Formula & Space group & System & Theory & Result \\
\hline
WS2 & - & sheet, +1% biaxial strain in its plane & DFT (PBEsol) & energy relative to the unstrained cell 2.982 meV/atom; mean in-plane stress, positive in tension 1.791 N/m \\
rhombohedral Sn$_2$GeSi & #160 & uniaxial strain ε = +1.2% along [11$\bar{2}$0] & GFN1-xTB (tight binding) & energy relative to the unstrained cell 0.149 meV/atom; uniaxial stress, positive in tension 0.178 GPa \\
monoclinic BaLaBiCl$_8$ & #5 & uniaxial strain ε = -1% along [010] & PET-OMat-S+D3(BJ) (machine-learned potential) & energy relative to the unstrained cell 0.546 meV/atom; uniaxial stress, positive in tension -0.681 GPa \\
tetrataenite (NiFe) & - & biaxially strained by -1.2% in the (001) plane & MEAM (force field) & energy relative to the unstrained cell 3.760 meV/atom; mean in-plane stress, positive in tension -4.460 GPa \\